Computed values

- ZrO2 (P42/nmc): DFT-r2SCAN effective mass of electrons 0.83 m0
- Co2NiCu (#11), +3% uniaxial strain along [100], other dimensions held: DFT-HSE06 (remark: doubtful: the run may have ended in a false, metastable or unconverged electronic or spin state) net magnetic moment μ 1.18 μB per atom